{"formula": "K3NiO2", "sg": "P4_12_12, no. 92", "case": "neutral O vacancy (VO), 24 atoms per supercell", "xc": "HSE06", "calculated widest gap near the Fermi level [eV]": 1.802, "calculated gap between filled and empty levels [eV]": 1.802, "net spin moment of the cell [μB]": 4, "largest spin moment on one atom [μB]": 0.934}
{"formula": "hexagonal InGaO3", "case": "In-site Y (YIn), sublattice concentration 1/6", "measured": "undoped InGaO3 (β-Ga2O3 type, C2/m): band gap 3.3 eV (approximate)", "xc": "HSE06", "calculated widest gap near the Fermi level [eV]": 3.492, "calculated gap between filled and empty levels [eV]": 3.492}